First-principles data

Crystal  Space group  System  Theory  Remark  Result
the gas-phase dissociative electron attachment e⁻ + SiH3(NMe2) → SiH2(NMe2) + H⁻  -  -  ωB97M-V//ωB97X-D3(BJ)  not checked against measurements  thermochemical threshold energy at 0 K 3.02 eV
the reaction CH3C(O)NC* → CH3CO* + CN* on Ir(111)  -  -  harmonic transition-state theory on rev-vdW-DF2  this method missed its lab check on barriers  log10 of the forward rate constant in s⁻¹ (200 °C) 1.3; log10 of the forward rate constant in s⁻¹ (300 °C) 3.2; log10 of the forward rate constant in s⁻¹ (400 °C) 4.6; log10 of the backward rate constant in s⁻¹ (300 °C, per site at unit coverages) 5.0
a-Al2O3 with an OH site density of 7.2 sites/nm²  -  reaction O-[C4H12NSi]* + Ru(EtCp)2 → O-Ru(EtCp)* + [C4H12NSi]EtCp (Ru(EtCp)2 = bis(ethylcyclopentadienyl)ruthenium) at a full inhibitor layer of bis(dimethylamino)dimethylsilane (bound by SiMe2(NMe2)2 + H* → SiC4H12N* + C2H7N; 1.8 per nm²), less one molecule per cell,, 1.11 nm² surface unit cell, gas-phase pressure of 10 Pa  transition-state theory on rev-vdW-DF2//r2SCAN+rVV10  not checked against measurements; a higher saddle may lie on the way; from a constrained structure, not a true saddle; one patch of a glass that a learned potential made; the slab has a lower form; with estimated vibrations  log10 of the rate constant of the reaction from the adsorbed state in s⁻¹ (250 °C) -26.9
a-SiO2 with an OH site density of 4.1 sites/nm²  -  reaction [C4H9O3P]H* + HfI4 → [C4H9O3P]HfI3* + HI at a full inhibitor layer of butylphosphonic acid (bound by BuPO3H2 + OH* → PC4H10O3* + H2O; 3.4 per nm²), 1.45 nm² surface unit cell, gas-phase pressure of 10 Pa  transition-state theory on r2SCAN+rVV10  not checked against measurements; a chelated product may be lower; one patch of a glass that a learned potential made; the slab has a lower form; with estimated vibrations  log10 of the reverse rate constant in s⁻¹ (250 °C) 10.8; Arrhenius activation energy of desorption of the gaseous product (250 °C) 0.60 eV; log10 of the prefactor of desorption of the gaseous product in s⁻¹ (250 °C) 16.2; log10 of the rate constant of desorption of the gaseous product in s⁻¹ (250 °C) 10.4
gaseous SOF4⁻  -  doublet, anion of: thionyl tetrafluoride  ωB97X-D3(BJ)  -  zero-point energy 0.365 eV; lowest harmonic wavenumber 188 cm-1; highest harmonic wavenumber 1286 cm-1
gas-phase reaction Al(dmap)(CH3)2 → Al(CH3)2 + dmap  -  dmap: 1-dimethylamino-2-propoxide  a collision-limit estimate on r2SCAN-D4//PBE0-D3(BJ) with Lindemann falloff  not checked against measurements  log10 of an upper bound on the rate constant in s⁻¹ (300 °C, in 100 Pa of N2) -27.3
substitutional H on an O site (H_O) in low-density amorphous InGaZnO4 (4.75 g/cm³)  -  q = +1, H–Zn = 1.73 Å, H–In = 1.87 Å, nearest O at 2.65 Å from H  r2SCAN  a learned potential made the glass; this method's wavenumbers just missed their lab check  highest harmonic wavenumber of H 1362 cm-1; Bader charge of H -0.39 e
cluster of 3 Ru atoms on Rh(111)  -  no chemical reaction with the support  PBEsol  the same calculation in r2SCAN+rVV10 missed its lab check; its magnetic state differs between methods  energy of the heaped or upright form less the flat-lying form 1.83 eV
GaN (hexagonal, P63mc) with 2.78% Mg occupancy on the Ga site (1.2×10²¹ cm⁻³)  -  periodic neutral impurities, r2SCAN lattice of the undoped host  r2SCAN  not checked against measurements  mean linear lattice strain if the cell were freed 0.099 %; lattice strain along c if the cell were freed 0.120 %; lattice strain perpendicular to c if the cell were freed 0.088 %; linear lattice strain per dopant density 0.81 Å³; computed change in the band gap from the dopants' lattice strain alone -0.021 eV
layered hexagonal (held flat) Al0.67Sc0.33N with B on 8.33% of the cation sites  -  clamped to the wurtzite phase's (0001) plane at -1% biaxial strain, one quasi-random Al28Sc16B4N48 cell  r2SCAN+rVV10  -  effective coordination number of Al 3.4; mean bond length of Al 1.847 Å; effective coordination number of Sc 4.1; mean bond length of Sc 2.052 Å; effective coordination number of B 2.9; mean bond length of B 1.496 Å
bare (110) face of tungsten  -  reaction [S]* + HfCl4 → Cl* + [S]HfCl3* at a full inhibitor layer of 1,2-ethanedithiol (bound by ethanedithiol → C2H4* + 2 S* + H2; 2.0 per nm²), 1.48 nm² surface unit cell, gas-phase pressure of 10 Pa  transition-state theory on r2SCAN+rVV10  not checked against measurements; the product can fall back, so it assumes a further step that takes 1 s; with estimated vibrations  log10 of the net rate per site in s⁻¹, ignoring competing reactions (150 °C) -1.1; log10 of the net rate per site in s⁻¹, ignoring competing reactions (250 °C) -3.5; log10 of the net rate per site in s⁻¹, ignoring competing reactions (350 °C) -5.2
S substituting for Co at the Σ5 (310)[001] symmetric tilt grain boundary in fluorite CoSi2  -  with 1.12 solute atoms per square nanometre  PBEsol  not checked against measurements; a lower structure may exist; a lower, rearranged form isn't counted  segregation energy from the same sort of site in bulk CoSi2 (negative if bound) (most stable site) -0.41 eV
silicon-rich hydrogenated amorphous silicon nitride (SiN:H) with 13% H (modelled as Si52N56H16)  -  reaction Si-H + H2O → Si-OH + H2 of one molecule with one Si-H bond, at one 1.49 Å bond picked as typical, with the attacked Si bonded to 1 H, 1 N and 2 Si, and the leaving H to 1 Si  r2SCAN+rVV10  not checked against measurements; the glass is a bond-switching model  energy of the molecule beside the bond before it reacts (relative to the free gas and the empty glass) -0.73 eV
Pd–Ir pair (neutral atoms, isolated)  -  lowest state found, E(AB) − E(A) − E(B)  scalar-relativistic LDA  not checked against measurements; lacks spin-orbit coupling, which matters here  interaction energy (1.8 Å apart) 0.746 eV; interaction energy (2 Å apart) -2.782 eV; interaction energy (2.2 Å apart) -3.703 eV
aqueous complexation reaction [Cr(H2O)6]3+ + C6H5N3 = [Cr(C6H5N3)(H2O)5]3+ + H2O  -  ligand, in any protonation state: benzotriazole  ωB97M-V/C-PCM//B3LYP-D4 with no outer waters  the same calculation in ωB97M-V/SMD missed its lab check  log10 of the binding constant at 25 °C 2.8
initially clean a-HfO2 after O → 2 F exchange at 5.0 O sites per nm²  -  in-plane supercell area: 1.20 nm2  RPBE//r2SCAN+rVV10  a rebuilt layer, which a real surface needn't reach; one patch of a glass that a learned potential made  shift of the vacuum level from the unmodified surface (against the potential deep in the slab) 0.77 eV
N/Ti-terminated TiN(100) with adsorbed Ti(CH3)(NH2)Cl3  -  -  rev-vdW-DF2  -  shortest bond from adsorbate Ti to surface N 2.17 Å; shortest bond from adsorbate Ti to surface Ti 3.08 Å; shortest bond from adsorbate Cl to surface Ti 2.48 Å; shortest bond from adsorbate N to surface Ti 2.13 Å; Ti-C bond length within the adsorbate 2.17 Å; longest Ti-Cl bond length within the adsorbate 2.45 Å
loss of one H atom from adsorbed C2H6 to the Mo(321) surface, leaving C2H5* and H*  -  -  harmonic transition-state theory on rev-vdW-DF2  this method missed its lab check on barriers  log10 of the forward rate constant in s⁻¹ (200 °C) 8.2; log10 of the forward rate constant in s⁻¹ (300 °C) 8.8; log10 of the forward rate constant in s⁻¹ (400 °C) 9.2; log10 of the backward rate constant in s⁻¹ (300 °C, per site at unit coverages) 0.9; log10 of the reaction probability per collision from the gas (300 °C) -2.8
gas-phase ligand-exchange intermediate (reactants TiF4 + AlI3, products TiF3I + AlFI2)  -  singlet state, after bond formation but before bond cleavage  r2SCAN-D4//ωB97X-D3(BJ)  not checked against measurements  enthalpy at 298 K relative to the separated reactants -65.8 kJ/mol
Si(100)-(2×1), with one NH2 and one H on each dimer, and every NH2 on the same side of the row  -  Cl atom (no bond to the surface; accepting 2 H bonds from N) of reacted HCl (split into Cl (with no bond to the surface) and H (on N)), coverage 0.85 per nm²  HSE06 ΔSCF on r2SCAN+rVV10 geometries  other products may be lower  core-level Cl 2p3/2 binding energy (from the vacuum level of the adsorbate-free surface, calibrated to one measured line) 201.14 eV
gaseous CoCp(CO)2  -  name: dicarbonyl(cyclopentadienyl)cobalt  B2GP-PLYP-D3(BJ)//ωB97X-D3(BJ)  not checked against measurements; the double hybrid and the other functionals disagree  adiabatic electron affinity -1.34 eV; anion vertical detachment energy 0.17 eV
bare (111) face of platinum  -  reaction Ru(tmm)(CO)3 → Ru(tmm)(CO)2* + CO* (Ru(tmm)(CO)3 = tricarbonyl(trimethylenemethane)ruthenium) at a full inhibitor layer of aniline (bound by aniline → aniline*; 1.8 per nm²), less one molecule per cell,, 1.67 nm² periodic slab model  r2SCAN+rVV10  not checked against measurements  transition-state energy (relative to the separated reactants) -3.72 eV; activation barrier (from the adsorbed state) 0.24 eV; shift of the transition-state energy by the inhibitor (inhibited less uninhibited surface, each at its best site) -0.03 eV; reaction energy (from the separated reactants to the adsorbed products) -4.17 eV
β-Si3N4  No. 176  P_Si, total magnetization (μB): 1 for q = -2, 0 for q = -3  HISS  it has rearranged away from the named sites; one charge is never the lowest (negative U)  mass-weighted displacement ΔQ between the charge states (-2/-3) 2.19 amu^½ Å; largest displacement of an atom between the charge states (-2/-3) 0.27 Å
gas-phase reaction Ge(NMe2)3(OH) → Ge(NMe2)2(OH) + NMe2  -  -  ωB97M-V//PBE0-D3(BJ)  not checked against measurements  bond dissociation enthalpy at 298 K 306.4 kJ/mol; Gibbs energy of reaction at 298 K and 1 bar 247 kJ/mol; Gibbs energy of reaction at 500 K and 1 bar 205 kJ/mol; Gibbs energy of reaction at 700 K and 1 bar 164 kJ/mol
clean Cu(111) surface after uptake of 13.7 F atoms/nm²  -  in-plane supercell area: 0.66 nm2  r2SCAN+rVV10  a rebuilt layer, which a real surface needn't reach; from a provisional projection  mean F-Cu ICOHP (added F bonded to 3 Cu) -1.25 eV; mean F-Cu bond order ICOBI (added F bonded to 3 Cu) 0.14
an isolated pair of neutral B and Hg atoms  -  lowest electronic state found, head-on collision, by centre-of-mass energy  scalar-relativistic MP2  not checked against measurements  distance of closest approach (at 1 eV) 1.771 Å; distance of closest approach (at 3 eV) 1.596 Å; distance of closest approach (at 10 eV) 1.359 Å; distance of closest approach (at 30 eV) 1.116 Å; distance of closest approach (at 100 eV) 0.858 Å; distance of closest approach (at 300 eV) 0.645 Å
a single Co adatom on Ta(110) with In in a quarter of its top layer  -  -  r2SCAN+rVV10  functionals disagree on its spin; the added element's arrangement is assumed  energy change on exchange with a surface atom -0.761 eV
a parallel bilayer of BN sliding from Ab Bc to Ab Ca stacking  -  under a vertical pressure of 1 GPa, sites lettered from the bottom, anions in capitals  r2SCAN+rVV10  not checked against measurements  2D elastic constant C11 of one layer 304.7 N/m; 2D elastic constant C12 of one layer 64.7 N/m
amorphous In-Ga-Zn oxide (In:Ga:Zn = 1:1:2)  -  Zn atom (bonded to 3 O and 1 H; to 4 O without the defect; 1.94 Å from the defect) at an O vacancy holding one H (charge -1; as H on metal; the missing O was bonded to 2 In and 2 Zn; nearest metals Zn at 1.6 Å, In at 1.9 Å, Zn at 2.3 Å, In at 2.8 Å and Zn at 3.5 Å)  HSE06 on r2SCAN geometries  such values missed their lab check; a learned potential made the glass; metals trap two of the electrons, and in HSE06 such forms are almost never as stable as charge +1  quadrupole coupling C_Q of ⁶⁷Zn 33.6 MHz
zinc-blende SiGe  -  F_i-V_Si complex, ordered-alloy cell, N↑ − N↓ equivalent to 1 μB with defect charge 0 and 2 μB with defect charge -1  HSE06  the same atoms are lower as another defect; the spin is unsure; such values missed their lab check  relaxation energy (charge 0, from the geometry of charge -1) 0.14 eV; Huang Rhys factor (charge 0, from the geometry of charge -1) 12; effective phonon energy (charge 0, along the 0/-1 configuration coordinate) 11 meV; relaxation energy (charge -1, from the geometry of charge 0) 0.15 eV; Huang Rhys factor (charge -1, from the geometry of charge 0) 12; effective phonon energy (charge -1, along the 0/-1 configuration coordinate) 12 meV
a Si dangling bond (backed by two N and one O) near the interface of Si2N2O on Si(001)  -  3.4 Å into the amorphous Si2N2O from interface 2, total charge 0, reaction: Si• + H2O → Si-OH + H  LC-ωPBE  one path at one site in one model; the bonds that change differ from those named; the released atom ends up bonded, not free; not checked against measurements  energy of the transition state relative to the neutral dangling bond alone and H2O in the gas 1.75 eV
bare Pnma-NiSi(010) (shortest cell edge along b)  -  Cl atom (in Cl3OW; bonded to W) of reacted WOCl4 (split into Cl3OW (on Ni and Si) and Cl (on Si)), adsorbate coverage of 0.89 per nm²  r2SCAN on r2SCAN+rVV10 geometries  the thin slab distorts; the surface is metastable, as it has a lower form; other products may be lower  Bader charge of Cl (ground state) -0.48 e; Bader charge of Cl (with the core hole, counting its charge) 0.03 e; adsorbate's gain of Bader electrons with the core hole (which overstates the charge transfer) 0.83